Computed values

formula, system, functional, remark, mean bond length of F bound to 1 cation (at the face with the lower vacuum level) [Å], mean Bader charge of F bound to 1 cation (at the face with the lower vacuum level) [e], average metal–fluorine bond distance for F bonded to 2 cations on the side with the lower vacuum level [Å], mean Bader partial charge of F with cation coordination number 2 at the lower-vacuum-level termination [e], average metal–fluorine bond distance for F bonded to 3 cations on the side with the lower vacuum level [Å], mean Bader partial charge of F with cation coordination number 3 at the lower-vacuum-level termination [e]
"free-standing Hf₀.₅Zr₀.₅O₂ slab (parent phase: monoclinic P21/c, orientation: (011), cation layers: 8)", "Hf and Zr in alternate planes, with 3 × (O replaced by 2 F) on each face per 38 Å² cell", r²SCAN+rVV10, not checked against measurements, 1.87, -0.64, 2.12, -0.74, 2.21, -0.77